Ca2Ag5Au4 (space group Fmmm, No. 69) | DFT (r2SCAN) | electric field gradient (EFG) Vzz at gold nuclei -19.6 ×10²¹ V/m² | quadrupole asymmetry parameter for gold 0.16
ZrCo2Al5 (space group I4/mmm, No. 139) | r2SCAN + SOC | Co orbital moment for magnetization along the c axis 0.008 μB | Co orbital magnetic moment (spin quantization axis along a) 0.009 μB
Cu2HgSiSeS3 (space group Cm, No. 8) | DFT (r2SCAN) | absolute value of the nuclear quadrupole coupling constant of mercury 148 MHz | highest nuclear quadrupole resonance frequency of mercury 77.9 MHz | quadrupole asymmetry parameter for silicon 0.68
Sr3IrC4 (space group C2/m, No. 12) | DFT (r2SCAN) | T_lum (film thickness 10 nm) 48 %
Ti2Cu2Au (space group P4/mbm, No. 127), Mössbauer hyperfine parameters of 197Au | DFT (r2SCAN) | Mössbauer quadrupole splitting of gold 3.15 mm/s | electric field gradient (EFG) Vzz at gold nuclei 29.7 ×10²¹ V/m² | quadrupole asymmetry parameter for gold 0.00
ZrF4 (zirconium(IV) fluoride) (space group P21/c, No. 14), niobium replacing zirconium, in the growth that favours it most | r2SCAN with HSE06 band edges | defect formation energy at mid-gap -1.36 eV
KNaIrBr6 (space group P312) | DFT (r2SCAN) | Curie point Tc 69 K | molecular-field ordering temperature 100 K | paramagnetic Curie temperature θp 100 K | magnon stiffness constant D 336 meV Å² | exchange stiffness A 0.47 pJ/m
MnScGaS4 (space group Pnma, No. 62) | r2SCAN + SOC | Mn orbital moment for magnetization along the c axis 0.005 μB | Mn orbital magnetic moment (spin quantization axis along a) 0.005 μB